Computed values

Task: estimate the HSE06 ΔSCF result for an O atom (bonded to 1 C at 1.30 Å and 1 In at 2.22 Å with an angle of 110°; bonded to the added C; 1.4 Å into the amorphous In3GaZn2O8 from the interface) at C on O's site with added H (charge +7; 0.6 Å into the amorphous In3GaZn2O8 from the interface) in a stack of amorphous Al2O3 on amorphous In3GaZn2O8 (remark: atoms' shifts narrowly missed their lab check; one small model of the interface; includes a wider rearrangement of the stack; an unsure alignment; atoms move off their sites).
Answer: O 1s binding energy shift relative to the average inside the defect-free amorphous In₃GaZn₂O₈ 2.62 eV

Q: What does RPBE//r2SCAN+rVV10 give for the reaction Si-H* + ZrI4 → Si-ZrI3* + HI (ligand exchange on a hydrogen-ended surface) on Si(100)-(2×1), with one H on each dimer atom (1.18 nm² cell) (remark: not checked against measurements)?
A: The E(pre-reaction complex) − E(surface) − E(gas-phase reactant) is 0.36 eV, the net energy change from isolated reactants to isolated products is 1.83 eV, the pre-desorption reaction energy E_rxn (vs. separated reactants) is 2.38 eV and the E_des of the gas-phase product is -0.55 eV.

Q: What does PBEsol molecular dynamics give for one impact of a neutral 25 eV Ar atom on monolayer WSe₂ (perpendicular impact, aimed 1.12 Å laterally from a surface Se at the very top and 1.16 Å from a W atom 1.7 Å beneath the top, 0 K slab) (remark: not checked against measurements; one trajectory, not a mean)?
A: The number of target bonds broken and not re-formed is 0.00.

Task: estimate the HSE result for interstitial O near the interface of SiO2 on Si0.5Ge0.5(001) strained to Si (0.1 Å into the Si0.5Ge0.5 from interface 1, bonded to 2 Si at charge 0, bonded to 2 Si at charge -2, Fermi level at the VBM of Si0.5Ge0.5, against O2 molecules) (remark: one site in one model; its rebonding leaves an atom further out short of a bond; not checked against measurements).
Answer: E_form(q = -1) -0.77 eV and E_form(q = -2) -0.34 eV

Q: What does HSE06 on r2SCAN geometries give for a Ga atom (bonded to 4 O at 1.82 to 1.86 Å) (the 3rd highest in coupling of 3 such) in amorphous indium gallium zinc oxide with an atomic ratio of In:Ga:Zn = 1:1:2 (quenched sample no. 7, free of defects) (remark: such values missed their lab check; a learned potential made the glass)?
A: The gallium-71 quadrupolar coupling C_Q is -15.2 MHz.

Q: What does BEEF-vdW on rev-vdW-DF2 geometries give for an ordered monolayer of the thiol C6HF5S (R-SH → RS* + H*, R = pentafluorophenyl, H* on a surface anion) on bare GaN(10-10) (3.04 molecules per nm², 1 per cell) (remark: not checked against measurements)?
A: The energy of reaction per attached molecule starting from the unfunctionalised substrate and the gas (negative if downhill) is -2.77 eV.

Q: What does ωB97X-D3(BJ) give for the product complex of the gas-phase ligand exchange WH3F3 + SiH4 → WH4F2 + SiH3F (singlet)?
A: The W-F bond length (bond that breaks during the reaction) is 2.34 Å, the Mayer bond order of the W–F bond broken in the reaction is 0.15, the Si-H bond length (bond that breaks during the reaction) is 2.69 Å, the Mayer bond order of the Si–H bond broken in the reaction is 0.05, the r(W–H) for the bond made in the reaction is 1.79 Å and the Mayer bond index of the W-H bond that the reaction creates is 0.80.

Task: estimate the HSE06 ΔSCF on r2SCAN+rVV10 geometries result for a Zn atom (bonded to 2 C, and to 2 O of the surface) of intact adsorbed ZnEt2 on hydroxylated m-ZrO₂(1̄11) slab with 4.5 bridge-bonded OH per nm² of surface (θ = 0.75 nm⁻²) (remark: its lab check passed, but had no case like this; its calibration, in a metal, may not carry over; a bond of the surface opens).
Answer: Zn 2p3/2 core-level binding energy (CLBE, from the surface's pre-adsorption vacuum level, aligned to one measured peak) 1025.63 eV

Q: What does GGA-PBEsol give for Zn-substituted Pbca ZrO₂ (antipolar orthorhombic), Zn/(all cations) = 3.12%, compensating O vacancy site fraction = 1.56% (epitaxially strained to the (001) plane of the polar phase at -2% biaxial strain, in its own lowest-energy orientation, single Zr₃₁ZnO₆₃ SQS) (remark: not checked against measurements)?
A: The calculated energy band gap (counting any defect levels) is 3.55 eV.

Task: estimate the RPBE//r2SCAN+rVV10 result for the ligand transfer F* + SiHCl(CH3)2 → H* + SiFCl(CH3)2, which hands H to a top Al atom (originally bonded to 5 F) on α-AlF₃(011̄2) (CN = 5 site) (1.92 nm^2 surface supercell) (remark: not checked against measurements).
Answer: E_ads of the reactant prior to reaction (more negative = stronger binding) -0.09 eV, energy of reaction between the separated reactants and the separated products 0.63 eV and energy of the adsorbed product state with respect to the separated reactants 2.11 eV

Task: estimate the ωB97M-V/SMD//B3LYP-D4 result for F⁻ attack cleaving the Si-O bond of Si(CH₂Cl)(CH₃)₂-OSiH₃, a cluster model of a silylated oxide or low-k film, in water (extra explicit waters: 3, etchant: 1 M, mechanism: associative) (remark: this method missed its lab check; the change with temperature is unreliable).
Answer: free energy of activation ΔG_act (80 °C, max. rise from reactants or any prior minimum) 92.3 kJ mol⁻¹ and log10(k_Eyring/s⁻¹) per bond at 80 °C with 1 mol/L etchant -0.8

Q: What does HISS give for an O vacancy with added H near the interface of SiO2 on GaN(1-100) (0.7 Å into the amorphous SiO2 from interface 1) (remark: one site in one model; not checked against measurements)?
A: The E_b(H) at constant q = +1 (vs. free H atom, E_b > 0 means bound) is 3.61 eV, the energy gain on capture of a neutral H atom from vacuum (Fermi level at the centre of the GaN gap, positive if exothermic) is 3.19 eV and the energy cost of removing the bound H as a free atom with E_F at the conduction band edge of GaN is 1.16 eV.

Task: estimate the RPBE//rev-vdW-DF2 result for SiH₂I₂(ads) → SiHI₂(ads) + H(ads) on Si-terminated IrSi(011), axes b < a < c, at an Ir precoverage of 19.1 nm⁻² (cell cross-section 1.57 nm^2) (remark: the saddle has no imaginary mode on a rigid slab; the surface itself rearranges; the clean surface's value is doubtful).
Answer: transition-state destabilization relative to the clean surface, both energies referenced to the gas (positive = less stable) -0.45 eV

Task: estimate the HSE06 on r2SCAN+rVV10 geometries result for ZnS:Cd (16.7 cat%), layered hexagonal structure with the layers fixed flat (cell and ions relaxed to zero stress, single Zn₄₀Cd₈S₄₈ SQS cell) (remark: not checked against measurements).
Answer: total energy difference with respect to the wurtzite phase 312.4 meV per formula unit

Q: What does rev-vdW-DF2 give for AlCpCl2 adsorbed on Al-terminated D023-ZrAl3(110)?
A: The vibrational zero-point energy change accompanying adsorption is -0.02 eV, the net adsorbate charge (Bader partitioning of the electron density) is -1.32 e, the work-function difference between the surface with and without the adsorbate, one adsorbate per 1.47 nm² is -0.06 eV and the highest harmonic vibrational frequency of the adsorbate is 3130 cm^-1.

Q: What does GGA-PBEsol give for the band of the antisymmetric C-H stretch of CH3 bonded to N (the lower in wavenumber of 2 such; 5 modes per cell) at the reacting site after the step O-H* + Hf(NMe2)4 → O-Hf(NMe2)3* + HNMe2 on OH/H-terminated AlN(101̄0) (one OH on each surface Al, one H on each surface N) (supercell cross-section 0.9 nm²) (remark: not checked against measurements; the product may have lower forms)?
A: The infrared band strength per cell for out-of-plane polarisation is 76 km/mol.